Calculated properties

## L12-ordered Cu3Ag
r2SCAN results
density ρ: 9.58 g cm⁻³
energy above the convex hull of competing phases: 101 meV atom⁻¹
E_coh per atom: 3.54 eV per atom
DOS at the Fermi level: 0.29 per eV per atom

## Sn3O2F2 [Pnma]
r²SCAN+rVV10 results
density ρ: 5.83 g cm⁻³
E_coh per atom: 4.40 eV per atom

## ZnAl2Te2Se2 [C2]
r²SCAN+rVV10 results
density ρ: 4.65 g cm⁻³
energy above the convex hull of competing phases: 21 meV atom⁻¹
E_coh per atom: 3.54 eV per atom

## NdAlO3 [Cmcm]
r2SCAN results
density ρ: 5.15 g cm⁻³
energy above the convex hull of competing phases: 66 meV atom⁻¹
experiment: NdAlO3 (perovskite, R-3c): density = 6.89 g/cm³ (from unit-cell volume)